DFT results

| Crystal | Case | Method | Remark | Result |
|---|---|---|---|---|
| reaction Ti(CH3)2(Cp)* → Ti(CH3)(Cp)* + CH3* on N/Ti-terminated TiN(100) | - | rev-vdW-DF2 | this method puts whole depositions too far uphill | reaction energy for separately adsorbed reactants and products 0.66 eV |
| (-111) facet of monoclinic HfO<sub>2</sub> hydroxylated to 2.3 terminal and 2.3 bridging OH sites per nm² | band of the O-H stretch of hydrogen-bonded OH bonded to two Hf (one mode per cell) at the reacting site before the step O-H* + SiMe2(NMe2)2 → O-SiMe2(NMe2)* + HNMe2, 1.3 nm² supercell | rev-vdW-DF2 | - | ⟨d⟩ of the stretching bonds 1.012 Å |